Simulation summary

Hf4Pd2AgAu5 (I4mm), I4mm order with 10% unlike pairs; LAK (remark: doubtful: it includes the strain energy of another functional's geometry); relative energy vs. the I4mm ordering with 40% heteroatomic pairs 6.876 meV/atom